Simulation summary

Formula & Space group & Case & Method & Remark & Calculated energy gap [eV] \\
\hline
CdMgSSe & Pmm2, orthorhombic & at a pressure of 0.5 GPa & Hartree-Fock & - & 8.8 \\
Ti$_2$MgC & R$\bar{3}$m, rhombohedral & - & HSE06 hybrid DFT & - & 0.0 \\
PbHf$_2$SiO$_8$ & Cmm2, orthorhombic & - & r2SCAN50 & - & 6.3 \\
Au2SnTe3 & Cmc21 & - & SCAN+rVV10 & doubtful: the cells may differ in a second way, such as a distortion that only some of them made, so their differences needn't come from the stated change & 0.0 \\
AuAgZn$_8$ & P2/m, monoclinic & constrained to the Ni$_8$AgAu lattice & r2SCAN meta-GGA & - & 0.0 \\
Zr3C & Immm & - & HSEsol & - & 0.0 \\
In$_2$Cu$_2$STe$_3$ & C2, monoclinic & - & HSE06 hybrid DFT & - & 1.0 \\
GeZr2S3Se3 & P3m1 & +0.75% biaxial strain in the (10-10) plane & rVV10 & - & 0.0 \\